Simulation summary

orthorhombic Sr₂AgZn (space group Amm2) was studied in r2SCAN meta-GGA, where its λe-ph equals 0.304 and its 300 K electron mean free path equals 8.833 nm.
V3Ru (space group Fm-3m) was studied in r2SCAN meta-GGA, where its λe-ph equals 0.254 and its 300 K electron mean free path equals 11.75 nm.
Nb6MoRh (space group Cmmm) was studied in r2SCAN meta-GGA, where its λe-ph equals 0.316 and its 300 K electron mean free path equals 9.826 nm.
Within r2SCAN meta-GGA, orthorhombic HfVC (space group Fmmm) is found to have a λe-ph of 0.712 and a 300 K electron mean free path of 2.795 nm.
monoclinic ZrTi₃Si₄ (space group Pm) was studied in r2SCAN meta-GGA, where its λe-ph equals 0.129 and its 300 K electron mean free path equals 14.93 nm.
trigonal TiSi₄TaC₆ (space group P3m1) (+2.4% biaxial strain parallel to (101̄0), zero out-of-plane strain) was studied in DFT (PBEsol) (remark: doubtful), where its λe-ph equals 0.544 and its 300 K electron mean free path equals 3.053 nm.
Within r2SCAN meta-GGA, orthorhombic ZrNbMo₂N₄ (space group Pmm2) is found to have a λe-ph of 0.307 and a 300 K electron mean free path of 6.792 nm.
orthorhombic Ta₃Mo₅ (space group Fmmm) (same cell size and shape as W₃Mo₅) was studied in DFT (PBEsol), where its λe-ph equals 0.253 and its 300 K electron mean free path equals 19.01 nm.
cubic MgCuNiAl (space group F4̄3m) was studied in r2SCAN meta-GGA, where its λe-ph equals 0.244 and its 300 K electron mean free path equals 18.27 nm.
monoclinic Ba₂Ga₃Al (space group Cm) was studied in DFT (PBEsol), where its λe-ph equals 0.634 and its 300 K electron mean free path equals 3.734 nm.
orthorhombic RhCu₂ (space group Immm) was studied in DFT (PBEsol), where its λe-ph equals 0.244 and its 300 K electron mean free path equals 9.988 nm.
tetragonal Ti₃Ni (space group P4/mmm) was studied in r2SCAN meta-GGA (remark: doubtful), where its λe-ph equals 0.660.
orthorhombic YNi₃Al₂ (space group Cmmm) was studied in r2SCAN meta-GGA, where its λe-ph equals 0.407 and its 300 K electron mean free path equals 6.535 nm.
Within r2SCAN meta-GGA, TiMoC (space group Pmn21) (remark: doubtful) is found to have a λe-ph of 0.117 and a 300 K electron mean free path of 11.56 nm.
orthorhombic Nb₂HfC₃ (space group Immm) was studied in r2SCAN meta-GGA, where its λe-ph equals 0.712 and its 300 K electron mean free path equals 4.551 nm.
Within r2SCAN meta-GGA, Ta2Nb2CN3 (space group Pmm2) is found to have a λe-ph of 0.379 and a 300 K electron mean free path of 4.671 nm.
monoclinic Au₄Al (space group C2/m) (same cell size and shape as Zn₄Al) was studied in DFT (PBEsol), where its λe-ph equals 0.309 and its 300 K electron mean free path equals 17.19 nm.
Within r2SCAN meta-GGA, cubic Sc₆Al₂O (space group Fm3̄m) is found to have a λe-ph of 0.574 and a 300 K electron mean free path of 2.407 nm.
trigonal Ga₂AlN₂P (space group P3m1) ((112̄0)-plane biaxial strain: -2%) was studied in DFT (PBEsol) (remark: doubtful), where its λe-ph equals 0.244 and its 300 K electron mean free path equals 15.79 nm.
orthorhombic V₃Cu (space group Cmmm) (same cell size and shape as V₃Pd) was studied in r2SCAN meta-GGA, where its λe-ph equals 0.933 and its 300 K electron mean free path equals 2.352 nm.
cubic Mg₂AuCu (space group Fm3̄m) was studied in r2SCAN meta-GGA, where its λe-ph equals 0.327 and its 300 K electron mean free path equals 18.42 nm.
Within r2SCAN meta-GGA, orthorhombic CaIrCu (space group Imma) (same cell size and shape as CaIrPd) is found to have a λe-ph of 0.766 and a 300 K electron mean free path of 4.034 nm.
Within r2SCAN meta-GGA, cubic MgLaCuGa (space group F4̄3m) is found to have a λe-ph of 0.632 and a 300 K electron mean free path of 5.329 nm.
ZrTa3Ge2 (space group Fmm2) was studied in r2SCAN meta-GGA, where its λe-ph equals 0.448 and its 300 K electron mean free path equals 4.026 nm.
cubic VZn₇ (space group Fm3̄m) was studied in r2SCAN meta-GGA, where its λe-ph equals 0.216 and its 300 K electron mean free path equals 15.96 nm.
Within r2SCAN meta-GGA, orthorhombic Au₄CuAl (space group Cmmm) is found to have a λe-ph of 0.466 and a 300 K electron mean free path of 10.94 nm.
cubic VRe (space group Pm3̄m) was studied in DFT (PBEsol), where its λe-ph equals 0.358 and its 300 K electron mean free path equals 11.56 nm.
Within DFT (PBEsol), PtNiSi2 (space group Pmn21) is found to have a λe-ph of 0.288 and a 300 K electron mean free path of 10.20 nm.
Within DFT (PBEsol), monoclinic BaZnCd (space group C2/m) (same cell size and shape as BaZnIn) is found to have a λe-ph of 0.560 and a 300 K electron mean free path of 4.099 nm.
Within DFT (PBEsol), cubic Cu₅Sn (space group F4̄3m) is found to have a λe-ph of 0.702 and a 300 K electron mean free path of 5.558 nm.
Within r2SCAN meta-GGA, cubic Pd₇Al (space group Fm3̄m) is found to have a λe-ph of 0.330 and a 300 K electron mean free path of 6.307 nm.
monoclinic Ta₂GeSi₃ (space group Cm) (same cell size and shape as W₂GeSi₃) was studied in r2SCAN meta-GGA, where its λe-ph equals 0.259 and its 300 K electron mean free path equals 15.76 nm.